1. alpha-quartz silica, interstitial H adjacent to a Zr-for-Si substitution, M_tot = 0 μ_B at q = +1, M_tot = 1 μ_B at q = 0: r2SCAN + one-dimensional multiphonon theory with HSE06 coupling (remark: one charge is never the lowest (negative U); from an extrapolated curve; near or past the s-wave limit, so it only shows fast capture; depends on where the coupling is taken; such values missed their lab check badly, and real capture can be far faster) direct multiphonon capture cross-section at 300 K (electron capture at charge +1) 1.4e-13 cm²
2. β-gallium(III) oxide (space group C2/m), O interstitial, N↑ − N↓ equivalent to 1 μB at q = -1 and 0 μB at q = -2, higher-lying local minimum at q = -2: r2SCAN + one-dimensional multiphonon theory with HSE06 coupling (remark: one charge is never the lowest (negative U); a lower electronic state was found; the carrier changes its orbital on the way; other routes probably dominate; depends on where the coupling is taken; such values missed their lab check badly, and real capture can be far faster) direct multiphonon capture cross-section at 300 K (electron capture at charge -1) 1.3e-21 cm²
3. 4H-SiC (space group P63mc), Al on Si's site next to a vacancy of Si, on the hexagonal site of Si and the quasi-cubic site of Si, net spin 3 μB at charge -2 and 2 μB at charge -3: HISS + one-dimensional multiphonon theory with HSE06 coupling (remark: the spin is unsure; the pair isn't bound at some charges; from an extrapolated curve; such values missed their lab check badly, and real capture can be far faster) direct multiphonon capture cross-section at 300 K (electron capture at charge -2) 2.9e-20 cm²
4. monoclinic hafnia, O vacancy adjacent to a Ti-for-Hf substitution, at the O site with 3 Hf neighbors (average distance 2.08 Å), spin moment 0 μB in the +2 charge state and 1 μB in the +1 charge state: r2SCAN + one-dimensional multiphonon theory with HSE06 coupling (remark: from an extrapolated curve; other routes probably dominate; such values missed their lab check badly, and real capture can be far faster) direct multiphonon capture cross-section at 300 K (electron capture at charge +2) 1.6e-16 cm²
5. tetragonal STO, Al-for-Ti substitution, M_tot = 1 μ_B at q = 0, M_tot = 0 μ_B at q = -1: DD-r2SCAN + one-dimensional multiphonon theory with HSE06 coupling (remark: one charge is never the lowest (negative U); depends on the cell's size; may include a distortion of the host itself; such values missed their lab check badly, and real capture can be far faster) direct multiphonon capture cross-section at 300 K (electron capture at charge 0) 1e-23 cm²
6. Si (silicon), substitutional Ga adjacent to substitutional Al, M_tot = 1 μ_B at q = -1, M_tot = 0 μ_B at q = -2: HISS + one-dimensional multiphonon theory with HSE06 coupling (remark: the pair isn't bound at some charges; such values missed their lab check badly, and real capture can be far faster) direct multiphonon capture cross-section at 300 K (electron capture at charge -1) 9.7e-18 cm²
7. bixbyite In2O3 (space group Ia-3), Zn on In's site next to interstitial H, on the In site with 6 O neighbours at a mean 2.19 Å, net spin 1 μB at charge +1 and 0 μB at charge 0, in a metastable form at charge 0: HSE06 + one-dimensional multiphonon theory (remark: the host also self-traps holes; from an extrapolated curve; such values missed their lab check badly, and real capture can be far faster) direct multiphonon capture cross-section at 300 K (hole capture at charge 0) 2.7e-15 cm², direct multiphonon capture cross-section at 150 K (hole capture at charge 0) 3.9e-15 cm², direct multiphonon capture cross-section at 450 K (hole capture at charge 0) 2.2e-15 cm², direct multiphonon capture coefficient at 300 K (hole capture at charge 0) 1.4e-08 cm³/s, activation energy of the capture cross-section near 300 K (hole capture at charge 0) -0.01 eV
8. InGaZnO4 (IGZO) (space group P2/m), Ga vacancy adjacent to a W-for-In substitution, ordered cation arrangement, at the In site with 6 O nearest neighbours, mean distance 2.19 Å, net magnetization 1 μB in charge state +1 and 0 μB in charge state 0, metastable structure in charge state +1: HISS + one-dimensional multiphonon theory with HSE06 coupling (remark: the same atoms are lower as another defect; other routes probably dominate; such values missed their lab check badly, and real capture can be far faster) direct multiphonon capture cross-section at 300 K (electron capture at charge +1) 2.5e-18 cm²